Compound	Symmetry	Theory	Result
HfSrS3	#26	r2SCAN	mean net atomic charge of Sr from Bader analysis 1.61 e; mean net atomic charge of Hf from Bader analysis 2.26 e; mean net atomic charge of S from Bader analysis -1.29 e
SnLa6P4	#63	r²SCAN+rVV10	mean net atomic charge of La from Bader analysis 1.51 e; mean net atomic charge of Sn from Bader analysis -1.86 e; mean net atomic charge of P from Bader analysis -1.80 e
TaTiB	#63	r2SCAN	mean net atomic charge of Ti from Bader analysis 0.75 e; mean net atomic charge of Ta from Bader analysis 0.42 e; mean net atomic charge of B from Bader analysis -1.17 e
La2IrPdCu	P4/nmm	r2SCAN	mean net atomic charge of La from Bader analysis 1.44 e; mean net atomic charge of Ir from Bader analysis -1.65 e; mean net atomic charge of Pd from Bader analysis -1.12 e; mean net atomic charge of Cu from Bader analysis -0.12 e